First-principles data

LaFe3Ge2 [P63/mmc, #194], point defect N_i⁰, 36-atom supercell, referenced to the pure elements / PBEsol / formation energy: -0.40 eV
Au4In3Sn3 [P3m1, #156], point defect Pt_Au (site 4 of 4), 8.33% Pt doping / rev-vdW-DF2 / density of states within about 0.4 eV of the Fermi level: 0.362 states/eV per atom
SrPd2Bi2 [P-1], neutral Sr-on-Bi antisite (4-fold site), 30-atom cell, from the pure elements / optB88-vdW (remark: doubtful: it includes the strain energy of another functional's geometry) / formation energy: -0.53 eV
Mg3Pt12Au [P4/mmm], Li substituting for Mg (site 1 of 2), 1 in 6 / r²SCAN / lattice constant a: 3.938 Å / lattice constant c: 15.71 Å / mean distance from the doped site to its 12 nearest neighbours: 2.755 Å / change in volume per atom: -0.649 %
MgPd2Zn [P4/mmm, #123] / r²SCAN / formation energy: -0.66 eV per atom
Hf4AgPd3Cu4 [I4mm, #107] / r²SCAN / volume: 16.1 Å³ per atom
TaMn3 [P3m1, #156], point defect Ta_Mn⁰ (site 3 of 5), tantalum-rich, 36 atoms/cell / PBEsol (remark: not the ground state; doubtful) / formation energy: 0.92 eV
LaAuN [P4/nmm, #129] / TM (remark: doubtful: it includes the strain energy of another functional's geometry) / formation energy: -0.90 eV per atom
Au7Ag2 [P-31m, #162] / WC (remark: doubtful) / density of states within about 0.4 eV of the Fermi level: 0.327 states/eV per atom
MnAuO3 [P21/m], neutral H interstitial, 30-atom cell / HSEsol (remark: not the ground state) / calculated widest gap near the Fermi level: 1.159 eV / calculated gap between filled and empty levels: 0.477 eV / net spin moment of the cell: 25 μB / largest spin moment on one atom: 3.935 μB
Mo5RuPtAl [Pmm2, #25], point defect Pt_Mo⁰ (site 3 of 3), 32-atom supercell, referenced to the pure elements / PET-OMat-S (machine-learned potential) / formation energy: 0.56 eV
SnGeSb4Te8 [C2/m, #12] / r²SCAN+rVV10 / mean electron effective mass: 0.10 electron masses
PtPd2Te6 [R-3, #148], (11-20) slab, 10.5 Å thick film / HISS / density of states within about 0.2 eV of the Fermi level: 0.226 states/eV per atom
La3Pt8Zn [Cm, #8], point defect Va_Pt⁰ (site 3 of 4), 36-atom supercell, referenced to the pure elements / HSE06 (remark: doubtful: it includes the strain energy of another functional's geometry) / formation energy: 2.44 eV
Hf6In5Sb [Cmmm, #65], (010) slab, 13.2 Å thick film / PBEsol / work function: 3.92 eV
Ag2CuSn [P4/mmm, #123], point defect Pd_Cu, on 1 of 8 sublattice sites / r²SCAN / density of states within about 0.4 eV of the Fermi level: 0.292 states/eV per atom
Ni3GeTe2 [P63/mmc, #194], two-dimensional crystal, 1-layer / HSE06+D3(BJ) (remark: doubtful: it includes the strain energy of another functional's geometry) / formation energy: -0.20 eV per atom
Mg2Cd2Se3Te [R3m, #160], point defect Cu_i⁰, 32-atom supercell, referenced to the pure elements / PBEsol / formation energy: 1.73 eV
VPt3S8 [P-3m1], Ta substituting for Pt (site 1 of 2), 1 in 9 / r²SCAN+rVV10 / lattice constant a: 3.480 Å / lattice constant c: 21.70 Å / mean distance from the doped site to its 6 nearest neighbours: 2.463 Å / change in volume per atom: 2.166 %
Ti2WMoC3 [P1, #1], point defect Sc_Ti (site 2 of 2), on 1 of 8 sublattice sites / r²SCAN+rVV10 / density of states within about 0.4 eV of the Fermi level: 0.364 states/eV per atom
Co3Si [P63/mmc, #194], point defect Sb_Co, on 1 of 18 sublattice sites / r²SCAN / density of states within about 0.4 eV of the Fermi level: 1.028 states/eV per atom
Y4AgAl3 [P4/mmm, #123], (110) slab, 7.5 Å thick film / r²SCAN / density of states within about 0.2 eV of the Fermi level: 0.936 states/eV per atom
NbPd9Ag2 [P4/mmm], In substituting for Pd (site 1 of 4), 1 in 18 / PBEsol / density of states within about 0.4 eV of the Fermi level: 0.862 states/eV per atom
Bi2Sb3GaTe9 [Cm], sheet, 1 layer / rVV10 / formation energy: -0.06 eV per atom